Calculated properties

With r²SCAN+rVV10 with HSE06 band edges, we obtain for a tetragonal NbP(101) contact to trigonal BaZnO₂(101̄0) (remark: this method failed a lab check: a barrier's change between two metals on one substrate) a Schottky barrier height for electrons of 0.49 eV and a Schottky barrier height for holes of 3.49 eV.
With r²SCAN with HSE06 band edges, we obtain for CuAl2 on 4H-SiC(0001) (remark: this method failed its lab check) a Schottky barrier height for electrons of 1.38 eV and a Schottky barrier height for holes of 1.76 eV.
Calculations on 1L-h-BN contacted by TiN(110) with r²SCAN+rVV10 with HSE06 band edges yield a Schottky barrier height for electrons of 1.401 eV and a Schottky barrier height for holes of 4.22 eV.
Calculations on a cubic ZrMo₂(100) contact to tetragonal WO₃(001) with r²SCAN+rVV10 with HSE06 band edges (remark: this method failed a lab check: a barrier's change between two metals on one substrate) yield a Schottky barrier height for electrons of -0.91 eV and a Schottky barrier height for holes of 2.57 eV.
Calculations on a cubic CuS₂(100) contact to orthorhombic SrBi₂Ta₂O₉(100) with r²SCAN+rVV10 with HSE06 band edges (remark: this method failed a lab check: a barrier's change between two metals on one substrate) yield a Schottky barrier height for electrons of 1.00 eV and a Schottky barrier height for holes of 2.73 eV.
With r²SCAN with HSE06 band edges, we obtain for Ta in contact with In₂AsP(110) (remark: this method failed a lab check: a barrier's change between two contacts on one III–V crystal; this method failed a lab check: a barrier's change between two nitrides or other such compounds on Si or Ge) a Schottky barrier height for electrons of 0.13 eV and a Schottky barrier height for holes of 0.62 eV.
Calculations on ZrN in contact with Ge(111) with r²SCAN with HSE06 band edges (remark: this method failed its lab check) yield a Schottky barrier height for electrons of 0.28 eV and a Schottky barrier height for holes of 0.37 eV.
With r²SCAN with HSE06 band edges, we obtain for Tl in contact with Ge(111) a Schottky barrier height for electrons of 0.61 eV and a Schottky barrier height for holes of 0.04 eV.
With r²SCAN with HSE06 band edges, we obtain for NbB2 on β-Ga2O3(001) (remark: this method failed its lab check) a Schottky barrier height for electrons of 0.33 eV and a Schottky barrier height for holes of 3.85 eV.
With r²SCAN with HSE06 band edges, we obtain for Tl in contact with ZnTe(110) (remark: this method failed a lab check: a barrier's change between two contacts on one III–V crystal; this method failed a lab check: a barrier's change between two nitrides or other such compounds on Si or Ge) a Schottky barrier height for electrons of 1.25 eV and a Schottky barrier height for holes of 0.71 eV.
With r²SCAN+rVV10 with HSE06 band edges, we obtain for a tetragonal Nb₅Si₃(100) contact to monoclinic Y₂Si₂O₇(110) (remark: this method failed a lab check: a barrier's change between two metals on one substrate) a Schottky barrier height for electrons of 2.11 eV and a Schottky barrier height for holes of 4.51 eV.
Calculations on P63/mmc TaS2(0001) on R3m InGaZnO4(11-20) with r²SCAN+rVV10 with HSE06 band edges (remark: this method failed a lab check: a barrier's change between two metals on one substrate) yield a Schottky barrier height for electrons of 1.93 eV and a Schottky barrier height for holes of 1.06 eV.